Calculated properties

| Crystal | Symmetry | Functional | Remark | Result |
|---|---|---|---|---|
| Ir₂HfSn | P6₃/mmc | r2SCAN | - | imaginary part of the interband dielectric function at 3 eV 14; imaginary part of the interband dielectric function at 5 eV 9.5 |
| RbEr(SeO3)Cl2 | P21/c | r2SCAN | 4f levels left out | energy above the convex hull 0.0 meV atom⁻¹; crystal density 3.95 g/cm³ |
| CsSmO2 | P63/mmc | r2SCAN | - | elastic stiffness C11 178 GPa; elastic stiffness C12 56.5 GPa; elastic stiffness C13 33.2 GPa; elastic stiffness C33 136 GPa; elastic stiffness C44 20.7 GPa |
| C₁₀H₈Br₂HgN₂S₂ | C2/c | r2SCAN+rVV10 | - | bulk elastic modulus 11 GPa |
| Li₂AgAsSe₄ | I4̄ | r2SCAN+rVV10 | - | atomic volume 24.3 A^3/atom |
| Sc₈Ni₂Ag | C2/m | r2SCAN | - | average Sc Bader charge 0.90 e; average Ni Bader charge -2.60 e; average Ag Bader charge -2.02 e |
| Ti₄AsN₃ | P6₃/mmc | r2SCAN | - | closest Ti–N contact distance 2.10 Å; closest Ti–As contact distance 2.58 Å |
| NaCoMnCl6 | C2/c | r2SCAN+U | - | closest Mn–Cl contact distance 2.33 Å; closest Co–Cl contact distance 2.37 Å; closest Na–Cl contact distance 2.72 Å |